Computed values

At the hybrid DFT (HSE06) level, LuTi2InC in P4/mmm shows a calculated energy gap of 0.00 eV.
According to HISS, tetragonal WRu3Al2 in P4/mmm, no. 123 (under biaxial strain of +1% in the (100) plane) has a calculated energy gap of 0.00 eV.
At the r2SCAN0 level, tetragonal GeSi4C5 in I-4m2, no. 119 (constrained to the SnSi4C5 lattice) shows a calculated energy gap of 3.12 eV.
According to OFR2, orthorhombic Ta2WZrC4 in Cmmm, no. 65 (constrained to the Ta2WTiC4 lattice) has a calculated energy gap of 0.00 eV.